| formula | method | remark | adatom–Ru bond length (shortest) at the most stable site [Å] | height h at the preferred adsorption site, above the top atom of the clean surface [Å] | Bader charge at the preferred adsorption site [e] | absolute Hirshfeld spin moment of the adatom at its most stable site [μ_B] |
|---|---|---|---|---|---|---|
| a single Mo adatom on Ru(0001) with Co in a quarter of its top layer | GGA-PBEsol | the added element's arrangement is assumed | 2.33 | 1.69 | 0.46 | 0.02 |